First-principles data

1. AlAuV4C2 (P-6m2): r2SCAN bulk elastic modulus 196 GPa
2. SnCa2Ba (Cmcm): r2SCAN bulk elastic modulus 22 GPa
3. TiSiO4 (titanium orthosilicate) (Pmmm): MACE-MPA-0+D3(BJ) (machine-learned potential) bulk elastic modulus 242 GPa
4. In8IrCu3 (Pm-3m): HISS bulk elastic modulus 76 GPa
5. NiLaO6Br (P312), keeping the LaNiO6I lattice: CHGNet 0.3.0 (machine-learned potential) bulk elastic modulus 80 GPa
6. Ag3ZnCu2Lu6 (I4mm): SevenNet-l3i5 (machine-learned potential) bulk elastic modulus 74 GPa
7. ZnTiF6 (zinc hexafluorotitanate) (Fm-3m): PET-MAD-S 1.6 (machine-learned potential) bulk elastic modulus 89 GPa
8. Sr2CdZnO2Te2 (P3m1): PBEsol bulk elastic modulus 50 GPa